rev-vdW-DF2 run on a-SiO2 (4.1 OH/nm²), band of the Si-O stretch of O bonded to Hf and Si (mixed with the symmetric Hf-O stretch of O bonded to Hf and Si; motion of the slab's own bonds; the higher in wavenumber of 2 such; one mode per cell) at the reacting site after the step (O)2HfCl2* + H2O → (O)2HfCl(OH)* + HCl (earlier: HfCl4 binds at O-H and loses Cl as HCl, then the grafted group loses Cl as HCl to another O-H), A_cell = 1.5 nm² (remark: not checked against measurements; one small patch, and a learned potential made the glass; the product may have lower forms) finished: IIR per cell (E ⊥ surface) = 310 km/mol